Calculated properties

1. monoclinic hafnium(IV) oxide [P21/c], F in an interstitial position (F_i), net spin 2 μB at charge +1 and 1 μB at charge 0, in a metastable form at charge +1: DD-r2SCAN (remark: the same atoms are lower as another defect; such values missed their lab check) ħΩ (charge +1, +1/0 configuration coordinate) 25 meV, reorganisation energy λ for q = 0, starting at the q = +1 equilibrium geometry 1.34 eV, Huang–Rhys S of the final charge state 0 after a vertical transition at the geometry of charge state +1 42, ħΩ (charge 0, +1/0 configuration coordinate) 27 meV, emission FWHM at 0 K for electron capture in charge state +1 0.53 eV
2. MoF6 on clean Ti(0001), coverage 0.84 per nm², intact: r2SCAN+rVV10 (remark: this method missed its lab check; the slab's magnetism is unchecked; the slab's magnetism is probably much exaggerated; at best metastable, as a reacted form is lower in r2SCAN+rVV10; a bond of the surface opens) adsorbate binding energy Eb (more negative = stronger binding) -5.05 eV
3. elemental rhodium (Rh) [Fm-3m], freestanding (111) thin film (t = 0.66 nm), 3 atomic layers, with 8 F atoms/nm² adsorbed in an ordered layer on the top face, 300 K, current along [1-21]: RPBE on rescaled r2SCAN geometries (remark: not checked against measurements) ballistic Landauer conductance per width 13.8 G₀/nm, area-normalized ballistic conductance 1.60 ×10¹⁵ S/m², (G_bal/A)/(G_bal/A)_bulk 0.709, conductivity relative to bulk at the same constant relaxation time 0.490, fraction of the adsorbate-free film's ballistic conductance along the same lattice direction 0.809
4. tungsten (110) surface, bare before adsorption, with 10.6 × 10¹⁴ O atoms/cm² adsorbed, 0.85 nm² cell: r2SCAN+rVV10 (remark: from a provisional projection) baseline mean ICOHP per surviving W–W back bond, prior to modification, surface W that goes on to bond 2 added O -2.60 eV, final-state average ICOHP of the unbroken back bonds to W of surface W atoms having 2 added O neighbors -2.25 eV
5. (101) face of alpha-cristobalite SiO2 carrying 4.9 hydroxyls per square nanometre as single silanols, N atom (in C12H30HfN3; bonded to 2 C and Hf; one of 3 alike) of the adsorbed product of the step O-H* + Hf(NEt2)4 → O-Hf(NEt2)3* + HNEt2, coverage 0.61 per nm²: r2SCAN ΔSCF on r2SCAN+rVV10 geometries (remark: its lab check passed, but had no case like this; the product may have lower forms) N 1s core-electron binding energy (CEBE) from the adsorbate-free substrate's vacuum level on a scale anchored to one measured line 402.75 eV
6. H-capped silicon (100)-(2×1) surface, one H on each atom of the dimers, B2H6 adsorbed, 1.18 nm² cell, gas at 10 Pa: transition-state theory on r2SCAN+rVV10 (remark: not checked against measurements) log10 of the equilibrium fractional coverage of the molecular (non-dissociated) precursor state at 250 °C, ignoring its reactions -9.0
7. intermediate in the aqueous cleavage of the Si-O bond of SiH2(OH)-OSiH3 (a cluster model of hydrogen silsesquioxane) by H3PO4, 3 further explicit waters, etchant at 1 mol/L, associative path; at this point: adduct: B3LYP-D4/C-PCM silicon–oxygen separation along the bond to the leaving group 1.691 Å
8. antipolar Pbca Hf0.5Zr0.5O2 (100) slab in vacuum (6 cation layers), indexed on a 10.0 × 5.2 × 5.1 Å cell, Hf and Zr in alternate planes, at +3% biaxial strain, bare: r2SCAN+rVV10 (remark: not checked against measurements) effective CN in cation plane 1, numbered from the surface inward and averaged over both faces 5.1, effective CN in cation plane 2, numbered from the surface inward and averaged over both faces 6.8, effective CN in cation plane 3, numbered from the surface inward and averaged over both faces 6.8
9. the reaction CH2NCH* + O* → CH2NC* + OH* on Cu(111): RPBE//rev-vdW-DF2 ΔE‡ from the separately adsorbed reactants 0.68 eV
10. niobium–platinum neutral-atom pair in isolation, lowest electronic state found, relative to the separate atoms: scalar-relativistic LDA (remark: not checked against measurements) pair interaction energy at an interatomic distance of 0.35 Å 10684.7 eV, pair interaction energy at an interatomic distance of 0.4 Å 7338.3 eV, pair interaction energy at an interatomic distance of 0.45 Å 5121.4 eV, pair interaction energy at an interatomic distance of 0.5 Å 3625.2 eV, pair interaction energy at an interatomic distance of 0.6 Å 1954.8 eV, pair interaction energy at an interatomic distance of 0.7 Å 1128.8 eV
11. amorphous phase of In-Ga-Zn-O with 2:1:1 cation stoichiometry, O atom (bonded to 1 In, 1 Ga and 1 Zn; 2.61 Å from the defect) at an O vacancy holding two H (charge 0; as two H on metals; the missing O was bonded to 2 Ga and 1 Zn; nearest metals Ga at 1.9 Å, Zn at 1.9 Å, Ga at 2.2 Å, Ga at 2.8 Å and In at 3.6 Å): LAK on r2SCAN geometries (remark: such values missed their lab check; a learned potential made the glass; includes a lasting rearrangement of the glass) ¹⁷O quadrupolar coupling constant C_Q 5.01 MHz
12. CC(O)CHCO* → OCCHCO* + C* on Ru(10-11): RPBE//rev-vdW-DF2 (remark: not checked against measurements) reaction energy with each species adsorbed separately -0.89 eV
13. Hf0.5Zr0.5O2:Y,Ge (P21/c monoclinic), Y on 12.5% and Ge on 6.25% of cation sites, compensating vacancies on 3.12% of O sites, stress-free, one quasi-random Hf13Zr13Y4Ge2O62 cell: r2SCAN+rVV10 (remark: not checked against measurements) average high-frequency dielectric constant ε∞ 4.55
14. gaseous Pt(acac)⁻, triplet, anion of: (acetylacetonato)platinum: ωB97X-D3(BJ) Pt–O interatomic distance (central atom to ligand) 2.211 Å, angle subtended at Pt by two O atoms 87 deg
15. NO adsorbate on NiSi2(111), Si-terminated: rev-vdW-DF2 (remark: the surface itself rearranges) ΔZPVE on adsorption 0.06 eV, net Bader charge of the adsorbate -2.13 e, work function shift on adsorption at 1 adsorbate per 1.15 nm² 0.36 eV, harmonic ν_max of the adsorbate 718 cm-1
16. amorphous Al2O3, reaction Al-O + H2S → Al-SH + H-O of one molecule with one Al-O bond, at one 1.77 Å bond picked for a low transition state, with the attacked Al bonded to 4 O, and the leaving O to 3 Al at angles of 91° and 138° to the bond: rev-vdW-DF2 on r2SCAN+rVV10 geometries (remark: not checked against measurements; a learned potential made the glass; the search is unsure in glasses with a metal) pre-reactive complex energy relative to the separated reactants (free molecule and empty glass) 0.62 eV